First-principles data

Task: estimate the DFT-HSE06 result for KNaN2Cl (C2/m).
Answer: average DOS within approximately ±0.4 eV of the Fermi level 0.310 states/eV per atom and formation energy referenced to the C2/m phases of K2N2Cl and Na2N2Cl 18.31 meV/atom

Q: What does DFT-PBEsol give for MoTi5N6 (#123) (keeping the ZrTi5N6 lattice)?
A: The average DOS within approximately ±0.4 eV of the Fermi level is 0.498 states/eV per atom.

Task: estimate the r2SCAN+D3(BJ) result for Ti3GaN2 (#194).
Answer: average DOS within approximately ±0.4 eV of the Fermi level 0.463 states/eV per atom

Q: What does revTPSS give for ZrMoS2SeTe (#1)?
A: The average DOS within approximately ±0.4 eV of the Fermi level is 0.595 states/eV per atom.

Q: What does DFT-r2SCAN give for Nb5VN3 (Cm)?
A: The average DOS within approximately ±0.4 eV of the Fermi level is 0.459 states/eV per atom, the frequency of the highest optical mode at Γ in the computed cell is 611.1 1/cm and the formation energy referenced to the P-31m phases of Nb2N and V2N is 35.14 meV/atom.

Q: What does mTASK give for Cu2SnSiAs4 (#121)?
A: The average DOS within approximately ±0.4 eV of the Fermi level is 0.354 states/eV per atom.

Task: estimate the PBEsol+SOC result for MgPt2Ni (C2/m).
Answer: average DOS within approximately ±0.4 eV of the Fermi level 0.913 states/eV per atom, largest on-site spin moment 0.315 Bohr magnetons and largest magnitude of the atomic orbital moment μL 0.025 Bohr magnetons

Task: estimate the DFT-HSE06 result for Ca2LaAlO (#123).
Answer: average DOS within approximately ±0.4 eV of the Fermi level 0.194 states/eV per atom

Q: What does DFT-PBEsol give for FeGe (#221)?
A: The average DOS within approximately ±0.4 eV of the Fermi level is 0.565 states/eV per atom and the frequency of the highest optical mode at Γ in the computed cell is 299.3 1/cm.

Task: estimate the DFT-r2SCAN result for CrPt5 (#123).
Answer: average DOS within approximately ±0.4 eV of the Fermi level 1.123 states/eV per atom, spin polarization near EF 29.69 % and largest on-site spin moment 2.953 Bohr magnetons

Task: estimate the DFT (LDA) result for TaPt2 (#139).
Answer: average DOS within approximately ±0.4 eV of the Fermi level 0.410 states/eV per atom

Task: estimate the DFT-HSE06 result for Sc2Zr2FeRuCo2 (#107).
Answer: average DOS within approximately ±0.4 eV of the Fermi level 0.275 states/eV per atom, arithmetic mean of the Voigt and Reuss shear moduli 79.68 GPa, Young's modulus E in the Hill approximation 203.2 GPa, frequency of the highest optical mode at Γ in the computed cell 315.7 1/cm, formation energy referenced to the P4mm phases of ScZrRuCo and ScZrFeCo 8.636 meV/atom and ν (Hill average) 0.275

Task: estimate the DFT-PBEsol result for YLu5Ru4In2 (#139).
Answer: average DOS within approximately ±0.4 eV of the Fermi level 0.499 states/eV per atom, arithmetic mean of the Voigt and Reuss shear moduli 50.72 GPa, Young's modulus E in the Hill approximation 130.4 GPa, frequency of the highest optical mode at Γ in the computed cell 198.8 1/cm, formation energy referenced to the P4/mmm phases of Y3Ru2In and Lu3Ru2In 7.623 meV/atom and ν (Hill average) 0.286

Task: estimate the rev-vdW-DF2 result for VPdPt2 (#123).
Answer: average DOS within approximately ±0.4 eV of the Fermi level 1.054 states/eV per atom, spin polarization near EF 67.05 % and largest on-site spin moment 1.319 Bohr magnetons

Task: estimate the DFT-PBEsol result for Mn4Fe2Si3Ge3 (#44).
Answer: average DOS within approximately ±0.4 eV of the Fermi level 0.576 states/eV per atom, spin polarization near EF -10.49 %, frequency of the highest optical mode at Γ in the computed cell 417.5 1/cm, largest on-site spin moment 1.851 Bohr magnetons and formation energy referenced to the Cmmm phases of Mn2FeGe3 and Mn2FeSi3 28.92 meV/atom

Q: What does MGGAC give for Cu3Au-type MnPt3?
A: The average DOS within approximately ±0.4 eV of the Fermi level is 0.608 states/eV per atom, the spin polarization near EF is 9.01 % and the largest on-site spin moment is 4.061 Bohr magnetons.
Experimentally, it has an ordered moment of 3.64 μB (Cu3Au type, for Mn, ordered state).

Q: What does DFT (LDA) give for HfZrTaN3 (#15)?
A: The average DOS within approximately ±0.4 eV of the Fermi level is 0.341 states/eV per atom.

Q: What does DFT-HSE06 give for SrPtGe3 (#42)?
A: The average DOS within approximately ±0.4 eV of the Fermi level is 0.276 states/eV per atom.

Q: What does DFT (LDA) give for CsCl-type InPd (remark: doubtful)?
A: The average DOS within approximately ±0.4 eV of the Fermi level is 0.361 states/eV per atom.

Task: estimate the SG4 result for Ca8Pd3Au (#89).
Answer: average DOS within approximately ±0.4 eV of the Fermi level 0.656 states/eV per atom

Q: What does SOGGA give for Ni4MgIn5Sn2 (P-42m)?
A: The average DOS within approximately ±0.4 eV of the Fermi level is 0.433 states/eV per atom and the formation energy referenced to the P-43m phases of Ni4Mg3In5 and Ni4In5Sn3 is -4.449 meV/atom.

Q: What does optB88-vdW give for TaMoS4 (P1)?
A: The average DOS within approximately ±0.4 eV of the Fermi level is 0.489 states/eV per atom.

Q: What does DFT-PBEsol give for TiVB4 (P6/mmm) (1 + 1 superlattice)?
A: The average DOS within approximately ±0.4 eV of the Fermi level is 0.311 states/eV per atom, the direction-averaged Drude plasma frequency is 5.601 eV, the Drude ħω_p (ab-plane component) is 5.731 eV, the bare c-axis plasma frequency ωp,c is 5.332 eV, the direction-averaged ρλ is 8.897 10⁻¹⁶ Ω m² and the ab-plane ρ × λ is 8.346 10⁻¹⁶ Ω m².

Task: estimate the GAM result for ScMnFe2Co2 (#44).
Answer: average DOS within approximately ±0.4 eV of the Fermi level 0.678 states/eV per atom, spin polarization near EF -54.94 %, largest on-site spin moment 3.767 Bohr magnetons and formation energy referenced to the F-43m phases of ScMnFe4 and ScMnCo4 -68.98 meV/atom